We ran optB88-vdW//rev-vdW-DF2 on the reaction Rh(acac)3(g) + 9/2 N2H4(g) → Rh(s) + 9 HCN(g) + 6 CO(g) + 15 H2(g) (acac: acetylacetonate) (remark: this method missed its lab check, putting depositions too far uphill) and found that its ZPE-uncorrected reaction energy (electronic energies only) is 19.06 eV, its ΔG_rxn (200 °C, each gas at 1 bar) is -1.87 eV, its ΔG_rxn (300 °C, each gas at 1 bar) is -5.34 eV and its ΔG_rxn (400 °C, each gas at 1 bar) is -8.83 eV.
We ran RPBE//rev-vdW-DF2 on the reaction 2 Ni(CH2CHCH2)Cp(g) + SiH4(g) → Ni2Si(s) + 2 CpH(g) + 2 CH3CHCH2(g) (remark: this method missed its lab check, putting depositions too far uphill) and found that its ZPE-uncorrected reaction energy (electronic energies only) is -3.74 eV, its ΔG_rxn (200 °C, each gas at 1 bar) is -4.35 eV, its ΔG_rxn (300 °C, each gas at 1 bar) is -4.53 eV and its ΔG_rxn (400 °C, each gas at 1 bar) is -4.71 eV.